Calculated properties

1. bare AlN(10-10), band of the antisymmetric C-H stretch of CH3 bonded to N (4 modes per cell) at the reacting site after the step SiMe3(NMe2) → SiMe3* + NMe2*, 0.9 nm² cell: rev-vdW-DF2 (remark: the product may have lower forms) mean length of the stretching bonds 1.111 Å
2. β-Si3N4(0001) covered with NH2 (6.0 nm⁻²) and NH (6.0 nm⁻²), band of the antisymmetric C-H stretch of CH2 bonded to two C (mixed with the antisymmetric C-H stretch of CH2 bonded to C and Si; antisymmetric C-H stretch of CH3 bonded to C; one mode per cell) at the reacting site after the step N-H* + Si(nPr)Cl3 → N-Si(nPr)Cl2* + HCl, 1.5 nm² cell: rev-vdW-DF2 (remark: the product may have lower forms) mean length of the stretching bonds 1.103 Å
3. Si(100)-(2×1) with coadsorbed OH and H (one pair per dimer, all OH along one edge of the dimer row), band of the antisymmetric C-H stretch of CH3 bonded to N (the lower in wavenumber of 2 such; 4 modes per cell) at the reacting site after the step O-H* + Hf(NEtMe)4 → O-Hf(NEtMe)3* + HNEtMe, 1.2 nm² cell: r2SCAN+rVV10 (remark: the product may have lower forms) mean length of the stretching bonds 1.100 Å, Cartesian force constant between the bond's two atoms (along the bond) 27.6 eV/Å²
4. hydroxylated (101) face of α-cristobalite SiO2 with 4.9 OH nm⁻² present as single silanols, band of the symmetric N-C stretch of CH3 bonded to N (mixed with the rock of CH3 bonded to N; 2 modes per cell) at the reacting site after the step O-H* + HfCp(NMe2)3 → O-Hf(C5H5)(NMe2)2* + HNMe2, 1.6 nm² cell: r2SCAN+rVV10 (remark: the product may have lower forms) mean length of the stretching bonds 1.458 Å, Cartesian force constant between the bond's two atoms (along the bond) 19.3 eV/Å², share of the named motion in the band 52 %
5. amorphous InGaZnO4 with 6.9 OH per nm², band of the O-H stretch of OH bonded to Ga (one mode per cell), 1.2 nm² cell: rev-vdW-DF2 (remark: one small patch, and a learned potential made the glass) mean length of the stretching bonds 0.973 Å
6. 4H-SiC(11-20) covered with hydrogen except at the reacting site, band of the Si-H stretch of SiH3 bonded to C (mixed with the Si-H stretch of SiH bonded to three C; the lower in wavenumber of 2 such; 2 modes per cell) at the reacting site after the step SiH4(g) → SiH3* + H* (at two bonded surface atoms (bare Si and bare C)), 1.1 nm² cell: rev-vdW-DF2 (remark: the product may have lower forms) mean length of the stretching bonds 1.500 Å
7. bare Ru(0001), band of the symmetric Ru-N stretch of N bonded to two C and two Ru (mixed with the motion of the slab's own bonds; one mode per cell) at the reacting site before the step NMe2* + H* → HNMe2 (earlier: HNMe2 dissociates at a bond to H), 1.0 nm² cell: r2SCAN+rVV10 mean length of the stretching bonds 2.129 Å, Cartesian force constant between the bond's two atoms (along the bond) 5.6 eV/Å², share of the named motion in the band 45 %
8. bare Cu(111), band of the C-H stretch of CH bonded to two C (4 modes per cell) at the reacting site after the step aniline → NHPh* + H* (aniline dissociates at a bond to H), 0.9 nm² cell: PBEsol (remark: the product may have lower forms) mean length of the stretching bonds 1.096 Å
9. (0001)-oriented α-Al2O3 with a hydroxylated surface (15.3 bridging OH sites/nm²), band of the symmetric Mo-F stretch of F bonded to Mo (mixed with the bend of OH bonded to two Al; one mode per cell) at the reacting site after the step O-MoF5* + H2O → O-MoF4(OH)* + HF (earlier: MoF6 binds at O-H and loses F as HF), 1.4 nm² cell: PBEsol (remark: the product may have lower forms) mean length of the stretching bonds 1.895 Å
10. (001)-oriented Si0.5Ge0.5 (2×1 surface, H-capped apart from the active site), band of the antisymmetric Si-H stretch of SiH3 bonded to Si (4 modes per cell) at the reacting site after the step Si2H6(g) → SiH3* + SiH3* (at the two atoms of one dimer (bare Si and bare Si)), 2.5 nm² cell: rev-vdW-DF2 (remark: the product may have lower forms) mean length of the stretching bonds 1.497 Å
11. clean Si0.75Ge0.25(001)-2×1, band of the Si-Ge stretch of GeH3 bonded to Si (mixed with the motion of the slab's own bonds; one mode per cell) at the reacting site after the step GeH4(g) → GeH3* + H* (at the two atoms of one dimer (bare Si and bare Si)), 2.4 nm² cell: r2SCAN+rVV10 (remark: the product may have lower forms) mean length of the stretching bonds 2.373 Å, Cartesian force constant between the bond's two atoms (along the bond) 8.6 eV/Å², share of the named motion in the band 48 %
12. hydroxylated m-HfO2(-111) with 2.3 terminal and 2.3 bridging OH groups per nm², band of the Hf-O stretch of OH bonded to Hf (one mode per cell) at the reacting site before the step O-H* + MoO2Cl2 → O-MoO2Cl* + HCl, 1.3 nm² cell: r2SCAN+rVV10 mean length of the stretching bonds 2.037 Å, Cartesian force constant between the bond's two atoms (along the bond) 12.6 eV/Å²